DFT results

ZnPaMo$_{2}$O$_{8}$ (I$\bar{4}$)
functional: r²SCAN+U
occupation n_3d per Zn atom: 10
mean energy of the filled zinc 3d states measured from the valence band edge: -5.81 eV
occupation n_6d per Pa atom: 1.5
mean energy of the filled protactinium 6d states measured from the valence band edge: -5.41 eV
occupation n_5f per Pa atom: 1.5
mean energy of the filled protactinium 5f states measured from the valence band edge: -3.63 eV

BaGeSe3 (P21/c)
functional: r²SCAN+rVV10
occupation n_5p per Ba atom: 6.0
mean energy of the filled barium 5p states measured from the valence band edge: -12.36 eV
occupation n_4s per Ge atom: 1.3
mean energy of the filled germanium 4s states measured from the valence band edge: -9.30 eV
occupation n_4p per Ge atom: 2.3
occupation n_4p per Se atom: 4.7

BaBiCoO$_{4}$ (P$\bar{1}$)
functional: r²SCAN+U
occupation n_5p per Ba atom: 5.9
mean energy of the filled barium 5p states measured from the valence band edge: -10.96 eV
occupation n_6s per Bi atom: 1.5
mean energy of the filled bismuth 6s states measured from the valence band edge: -8.61 eV
occupation n_6p per Bi atom: 1.6
mean energy of the filled bismuth 6p states measured from the valence band edge: -3.29 eV

La$_{3}$Zn$_{2}$Ga (Cmmm)
functional: r2SCAN
occupation n_4s per Ga atom: 1.2
DOS-weighted average of E − E$_{F}$ over occupied Ga 4s states: -5.84 eV
occupation n_4p per Ga atom: 2.1
DOS-weighted average of E − E$_{F}$ over occupied Ga 4p states: -1.32 eV

Ag$_{2}$CuF$_{4}$ (Cmmm)
functional: r²SCAN+U
occupation n_4d per Ag atom: 9.9
mean energy of the filled silver 4d states measured from the valence band edge: -1.84 eV
occupation n_3d per Cu atom: 9.1
mean energy of the filled copper 3d states measured from the valence band edge: -5.25 eV
occupation n_2p per F atom: 5.7
mean energy of the filled fluorine 2p states measured from the valence band edge: -4.71 eV

Pb2Ir2O7 (Fd-3m)
functional: r2SCAN
occupation n_6s per Pb atom: 1.5
mean energy of the filled lead 6s states measured from the valence band edge: -6.80 eV
occupation n_6p per Pb atom: 0.9
mean energy of the filled lead 6p states measured from the valence band edge: -4.64 eV
occupation n_5d per Ir atom: 6.7
mean energy of the filled iridium 5d states measured from the valence band edge: -3.31 eV

C20H11ClN2O3 (P-1)
functional: r²SCAN+rVV10
occupation n_2p per N atom: 3.8
mean energy of the filled nitrogen 2p states measured from the valence band edge: -4.63 eV
occupation n_3p per Cl atom: 5.1
mean energy of the filled chlorine 3p states measured from the valence band edge: -3.56 eV

Co$_{2}$Fe$_{3}$Cr(PO$_{4}$)$_{6}$ (R3)
functional: r²SCAN+U
occupation n_3p per P atom: 1.0
mean energy of the filled phosphorus 3p states measured from the valence band edge: -5.31 eV
occupation n_2p per O atom: 5.1
mean energy of the filled oxygen 2p states measured from the valence band edge: -3.14 eV

YPd8Ga4 (I4/mmm)
functional: r2SCAN
occupation n_4p per Ga atom: 2.2
DOS-weighted average of E − E$_{F}$ over occupied Ga 4p states: -4.01 eV

Y$_{4}$Sb$_{2}$Te (I$\bar{4}$2d)
functional: r²SCAN+rVV10
occupation n_5s per Te atom: 1.6
DOS-weighted average of E − E$_{F}$ over occupied Te 5s states: -12.71 eV
occupation n_5p per Te atom: 4.4
DOS-weighted average of E − E$_{F}$ over occupied Te 5p states: -4.49 eV

La$_{2}$Rh$_{5}$Zn$_{2}$Bi (P4/mbm)
functional: r2SCAN
occupation n_5d per La atom: 2.3
DOS-weighted average of E − E$_{F}$ over occupied La 5d states: -2.79 eV
occupation n_4f per La atom: 0.3
DOS-weighted average of E − E$_{F}$ over occupied La 4f states: -1.78 eV
occupation n_4d per Rh atom: 8.5
DOS-weighted average of E − E$_{F}$ over occupied Rh 4d states: -2.04 eV

KAg$_{2}$MnCl$_{6}$ (P1)
functional: r²SCAN+U+rVV10
occupation n_3p per Cl atom: 5.6
DOS-weighted average of E − E$_{F}$ over occupied Cl 3p states: -2.82 eV

ErNi2P2 (I4/mmm, no. 139)
functional: r2SCAN
occupation n_5d per Er atom: 2.4
occupation n_3d per Ni atom: 8.9
DOS-weighted average of E − E$_{F}$ over occupied Ni 3d states: -2.60 eV
occupation n_3p per P atom: 3.7
DOS-weighted average of E − E$_{F}$ over occupied P 3p states: -5.49 eV

CsLaZn$_{2}$Br$_{8}$ (R$\bar{3}$)
functional: r²SCAN+rVV10
occupation n_5p per Cs atom: 6.0
mean energy of the filled cesium 5p states measured from the valence band edge: -6.70 eV
occupation n_5d per La atom: 1.5
occupation n_4f per La atom: 0.2
mean energy of the filled lanthanum 4f states measured from the valence band edge: -1.47 eV
occupation n_3d per Zn atom: 10

Cs$_{6}$Bi$_{4}$O$_{9}$ (P$\bar{1}$)
functional: r2SCAN
occupation n_2p per O atom: 5.1
mean energy of the filled oxygen 2p states measured from the valence band edge: -1.47 eV

ordered Ba$_{0.5}$Sr$_{0.5}$Pd$_{5}$ (Pmmm)
functional: r2SCAN
occupation n_5p per Ba atom: 6.0
DOS-weighted average of E − E$_{F}$ over occupied Ba 5p states: -12.71 eV
occupation n_4d per Pd atom: 9.4
DOS-weighted average of E − E$_{F}$ over occupied Pd 4d states: -2.40 eV

CsScInTe3 (P21/m)
functional: r²SCAN+rVV10
occupation n_5p per In atom: 1.8
occupation n_5s per Te atom: 1.8
DOS-weighted average of E − E$_{F}$ over occupied Te 5s states: -10.60 eV
occupation n_5p per Te atom: 4.6
DOS-weighted average of E − E$_{F}$ over occupied Te 5p states: -2.01 eV

ordered Hf$_{0.5}$Zr$_{0.5}$PtCuIn (P$\bar{4}$m2)
functional: r2SCAN
occupation n_3d per Cu atom: 9.7
DOS-weighted average of E − E$_{F}$ over occupied Cu 3d states: -3.17 eV
occupation n_5s per In atom: 1.1
DOS-weighted average of E − E$_{F}$ over occupied In 5s states: -6.76 eV
occupation n_5p per In atom: 2.6
DOS-weighted average of E − E$_{F}$ over occupied In 5p states: -3.45 eV

Mg$_{2}$CoIn$_{8}$ (P4/mmm)
functional: r2SCAN
occupation n_3d per Co atom: 8.0
DOS-weighted average of E − E$_{F}$ over occupied Co 3d states: -1.49 eV
occupation n_5s per In atom: 1.2
DOS-weighted average of E − E$_{F}$ over occupied In 5s states: -5.30 eV
occupation n_5p per In atom: 2.1
DOS-weighted average of E − E$_{F}$ over occupied In 5p states: -3.50 eV

GeH4 (P212121)
functional: r²SCAN+rVV10
occupation n_4s per Ge atom: 1.1
mean energy of the filled germanium 4s states measured from the valence band edge: -6.87 eV
occupation n_4p per Ge atom: 2.6
mean energy of the filled germanium 4p states measured from the valence band edge: -0.85 eV
occupation n_1s per H atom: 1.0
mean energy of the filled hydrogen 1s states measured from the valence band edge: -1.71 eV

Nb4SnGeB2 (P-6m2)
functional: r2SCAN
occupation n_4d per Nb atom: 4.2
DOS-weighted average of E − E$_{F}$ over occupied Nb 4d states: -2.71 eV
occupation n_5s per Sn atom: 1.3
DOS-weighted average of E − E$_{F}$ over occupied Sn 5s states: -7.84 eV
occupation n_5p per Sn atom: 2.6
DOS-weighted average of E − E$_{F}$ over occupied Sn 5p states: -3.35 eV

Zr$_{6}$RuBi$_{2}$ (P$\bar{6}$2m)
functional: r2SCAN
occupation n_4d per Zr atom: 3.1
DOS-weighted average of E − E$_{F}$ over occupied Zr 4d states: -1.69 eV
occupation n_4d per Ru atom: 7.3
DOS-weighted average of E − E$_{F}$ over occupied Ru 4d states: -2.60 eV
occupation n_6s per Bi atom: 1.6
DOS-weighted average of E − E$_{F}$ over occupied Bi 6s states: -11.74 eV

Pd$_{12}$Cu$_{6}$Bi (R$\bar{3}$)
functional: r2SCAN
occupation n_4d per Pd atom: 9.4
DOS-weighted average of E − E$_{F}$ over occupied Pd 4d states: -2.57 eV
occupation n_3d per Cu atom: 9.8
DOS-weighted average of E − E$_{F}$ over occupied Cu 3d states: -2.09 eV
occupation n_6s per Bi atom: 1.6
DOS-weighted average of E − E$_{F}$ over occupied Bi 6s states: -11.76 eV

weissbergite (TlSbS2) (P-1)
functional: r²SCAN+rVV10
occupation n_6s per Tl atom: 1.9
mean energy of the filled thallium 6s states measured from the valence band edge: -4.06 eV
occupation n_6p per Tl atom: 1.0
occupation n_5s per Sb atom: 1.8
mean energy of the filled antimony 5s states measured from the valence band edge: -8.37 eV
occupation n_5p per Sb atom: 2.4